1. Fe4Zn (I4/m): DFT (r2SCAN) calculated density 7.90 g/cm3, signed distance to the hull of all other phases (positive above) 31 meV atom⁻¹, crystal binding energy relative to isolated atoms 4.00 eV/atom, DOS(E_F) 0.57 per eV per atom
2. K2Pt3SnSe6 (P-3m1): DFT (r2SCAN) calculated density 6.37 g/cm3, signed distance to the hull of all other phases (positive above) -10 meV atom⁻¹, crystal binding energy relative to isolated atoms 3.88 eV/atom
3. cesium indium hydride (Cs2InH5) (#123): r2SCAN+rVV10 calculated density 3.72 g/cm3, signed distance to the hull of all other phases (positive above) 23 meV atom⁻¹, crystal binding energy relative to isolated atoms 2.17 eV/atom
4. Ti5Ge2C3 (#166): DFT (r2SCAN) calculated density 5.51 g/cm3, signed distance to the hull of all other phases (positive above) -2 meV atom⁻¹, crystal binding energy relative to isolated atoms 6.33 eV/atom, DOS(E_F) 0.27 per eV per atom
5. lanthanum europium aluminum oxide (LaEuAlO4) (#107): DFT (r2SCAN) calculated density 7.22 g/cm3, signed distance to the hull of all other phases (positive above) 7 meV atom⁻¹, crystal binding energy relative to isolated atoms 6.45 eV/atom
6. AgPbSbS3 (#14): DFT (r2SCAN) calculated density 5.96 g/cm3, signed distance to the hull of all other phases (positive above) 6 meV atom⁻¹, crystal binding energy relative to isolated atoms 3.24 eV/atom; vs measured: density 6.2 g/cm³ (freieslebenite, monoclinic)
7. Ca2AlO3Br (#129): DFT (r2SCAN) calculated density 3.74 g/cm3, signed distance to the hull of all other phases (positive above) 10 meV atom⁻¹, crystal binding energy relative to isolated atoms 5.60 eV/atom
8. calcium palladium silicide (CaPd3Si2) (#12): DFT (r2SCAN) calculated density 6.85 g/cm3, signed distance to the hull of all other phases (positive above) 25 meV atom⁻¹, crystal binding energy relative to isolated atoms 4.74 eV/atom, DOS(E_F) 0.40 per eV per atom
9. Hf-Nb-In compound Hf2NbIn (#225): DFT (r2SCAN) calculated density 11.42 g/cm3, signed distance to the hull of all other phases (positive above) 93 meV atom⁻¹, crystal binding energy relative to isolated atoms 5.48 eV/atom, DOS(E_F) 0.76 per eV per atom
10. Ca2Cu(PO4)2 (#12): r2SCAN+U+rVV10 calculated density 3.37 g/cm3, signed distance to the hull of all other phases (positive above) 13 meV atom⁻¹
11. potassium zinc telluride (K2ZnTe2) (#72): r2SCAN+rVV10 calculated density 3.81 g/cm3, signed distance to the hull of all other phases (positive above) -51 meV atom⁻¹, crystal binding energy relative to isolated atoms 2.74 eV/atom
12. zirconium tin oxide (ZrSnO3) (#148): r2SCAN+U+rVV10 calculated density 4.97 g/cm3, signed distance to the hull of all other phases (positive above) 165 meV atom⁻¹
13. Mn-Co-Ga compound MnCoGa (#164): DFT (r2SCAN) calculated density 7.99 g/cm3, signed distance to the hull of all other phases (positive above) 24 meV atom⁻¹, crystal binding energy relative to isolated atoms 3.83 eV/atom, DOS(E_F) 0.51 per eV per atom
14. magnesium cadmium telluride (Mg2CdTe3) (#119): r2SCAN+rVV10 calculated density 4.45 g/cm3, signed distance to the hull of all other phases (positive above) 2 meV atom⁻¹, crystal binding energy relative to isolated atoms 2.94 eV/atom
15. HfZr2N3 (P-3m1): DFT (r2SCAN) calculated density 9.37 g/cm3, signed distance to the hull of all other phases (positive above) 39 meV atom⁻¹, crystal binding energy relative to isolated atoms 7.28 eV/atom, DOS(E_F) 0.32 per eV per atom
16. titanium telluride (TiTe5) (#63): r2SCAN+D4 calculated density 5.87 g/cm3, signed distance to the hull of all other phases (positive above) 4 meV atom⁻¹, DOS(E_F) 0.10 per eV per atom